Formula; Case; Method; Remark; ⁴⁷Ti isotropic hyperfine coupling constant [MHz]; Dipolar hyperfine constant T for ⁴⁷Ti (A∥ = a_iso + 2T) [MHz]; Nuclear quadrupole coupling constant CQ of ⁴⁷Ti [MHz]; Integrated spin magnetization in the atom's Voronoi volume [electrons]
anatase (TiO2); H interstitial complexed with Al at the Ti position, charge +1, spin 1/2, about Cs symmetry, nucleus: Ti with 6 O at 1.87 to 2.35 Å, 2.35 Å from the atom with the most spin; DD-PBE0 on HSE06 geometries; a lower, rearranged state exists; 1.28; -0.03; 33.3; -0.008